Calculated properties

Na2ZnSiSe4 (I-42m) / r²SCAN (remark: without LO-TO splitting) / top optical phonon 417 cm-1
NaLi3Be2Te3S (Cm) / r²SCAN (remark: doubtful: the cell and its end members may not have kept one structure) / energy of mixing from NaLi3Be2S4 and NaLi3Be2Te4 in the Cm structure 12.64 meV/atom
trigonal BaGe2 (P-3m1, trigonal) / MGGAC / density of states within about 0.2 eV of the Fermi level 0.082 states/eV per atom
rhombohedral CaPdH2 (R-3m, rhombohedral) / PBEsol / lowest optical phonon at the zone centre (negative if imaginary) 126.7 cm⁻¹
hexagonal Hf4ZnGeC2 (P-6m2, hexagonal) / LDA (remark: doubtful: the average over energy may be far from the value at the Fermi level itself, and can even change the other way) / density of states within about 0.2 eV of the Fermi level 0.470 states/eV per atom
tetragonal CdMg4O5 (I-4m2, tetragonal) / r²SCAN / lowest optical phonon at the zone centre (negative if imaginary) 77.82 cm⁻¹
rhombohedral Mg4ZnO5 (R-3m, rhombohedral) / r²SCANh / calculated smallest direct gap 5.163 eV
hexagonal RbScS2 (P6_3/mmc, hexagonal), cell parameters taken from CsScS2 / TM / calculated smallest direct gap 2.264 eV
monoclinic WTi2C3 (Cm, monoclinic) / r²SCAN / mean distance from the Ti site to its 6 nearest neighbours 2.228 Å
orthorhombic GaO (Imm2, orthorhombic), +0.5% axial strain in the [010] direction / r²SCAN / static permittivity 8
tetragonal RuCuZn2 (P4/mmm, tetragonal) / r²SCAN / resistivity times mean free path, ρλ (in the basal plane) 10.56 10⁻¹⁶ Ω m² / resistivity times mean free path, ρλ (along c) 17.25 10⁻¹⁶ Ω m²
CaZn3O4 (R-3m) / PBEsol on HSE06 bands+SOC / electron mobility at 300 K (mean over directions) 228.5 cm²/(V s) / electron mobility at 300 K (in the basal plane) 232.0 cm²/(V s) / electron mobility at 300 K (along c) 221.5 cm²/(V s)
cubic AgIn2 (Fm-3m, cubic), cell parameters taken from CuIn2 / PBEsol+SOC / density of states within about 0.2 eV of the Fermi level 0.320 states/eV per atom / mean Fermi velocity 12.85 10⁵ m/s
cubic LaAgZn2 (F-43m, cubic) / HISS / elastic constant C44 2.16 GPa / Poisson's ratio (Hill average) 0.453 / longitudinal speed of sound in a polycrystal 3.145 km/s / transverse speed of sound in a polycrystal 0.919 km/s / elastic Debye temperature 112.1 K
orthorhombic Pb6S2Te3Se (Amm2, orthorhombic) / HSE06 / energy of formation -0.5 eV/atom
zinc-blende AlP, +1.2% axial strain in the [111] direction / r²SCAN / lattice constant a 5.492 Å / density 2.324 g/cm³ / mean distance to the nearest neighbour 2.375 Å / shortest distance from Al to its first shell of neighbours 2.375 Å / longest distance from Al to its first shell of neighbours 2.388 Å / mean transverse strain -0.236 %; vs lab value: unstrained AlP (F-43m): a = 5.45 Å (300 K); unstrained AlP (cubic, F-43m): density = 2.4 g/cm³ (300 K)
wurtz-kesterite Ag2ZnSiS4, -1.5% (010) biaxial strain / r²SCAN+D3(BJ)-ATM / volume 20 Å³/atom
CdPtNiZn (I-4m2) / HSE06 / density of states within about 0.2 eV of the Fermi level 0.256 states/eV per atom / mean Fermi velocity 10.11 10⁵ m/s
L10 MnPd, -2.25% uniaxial deformation along [110], cell otherwise fixed / PET-OMat-S (machine-learned potential) / highest zone-centre vibration of the computed cell 215.4 cm⁻¹ / energy relative to the unstrained cell 5.233 meV/atom / uniaxial stress, positive in tension -4.897 GPa
monoclinic Li3Tl2Br5 (C2/m, monoclinic), -0.5% (001) biaxial strain / PBEsol / static permittivity 14
TiRh2Si (Fmmm) / WC / volume 14 Å³/atom
monoclinic LaBiO2Se (P2_1/m, monoclinic) / HSE06 / calculated band gap 3.1 eV
tetragonal Mg3IrAu2 (P4/mmm, tetragonal) / PBEsol / elastic constant C33 122.0 GPa / elastic constant C44 67.48 GPa / Drude plasma energy (mean over directions) 6.219 eV / Drude plasma energy (in the basal plane) 5.998 eV / Drude plasma energy (along c) 6.639 eV / resistivity times mean free path, ρλ (mean over directions) 12.41 10⁻¹⁶ Ω m²
monoclinic CaBiAlO4 (C2/m, monoclinic) / r²SCAN+D3(BJ) / mean electron mass 0.58 m_e
orthorhombic Al3B2As5 (Imm2, orthorhombic), cell parameters taken from Ga3B2As5 / PET-OMat-S+D3(BJ) (machine-learned potential) / lowest optical phonon at the zone centre (negative if imaginary) 75.22 cm⁻¹
trigonal Pd9CdIn2 (P-3m1, trigonal) / MS-B86bl / volume 16 Å³/atom
CdGa4P4Se (R3m) / HSE06 / volume 22 Å³/atom
tetragonal Hf3TiGa4Sb4 (I4mm, tetragonal) / OFR2 / energy of formation -0.4 eV/atom
monoclinic Ba2Ag2S2Se (C2/m, monoclinic) / HSE06 / shortest distance from Ba to its first shell of neighbours 3.122 Å / longest distance from Ba to its first shell of neighbours 3.705 Å
orthorhombic Hg2ZnSeTe2 (Imm2, orthorhombic) / HSE06 / calculated smallest direct gap 0.357 eV / hole mass (harmonic mean over directions) 0.081 m_e
SnHgSe2 (P63mc) / rev-vdW-DF2 (remark: without LO-TO splitting) / top optical phonon 182 cm-1
hexagonal WS (P-6m2, hexagonal) / r²SCAN-L / volume 15 Å³/atom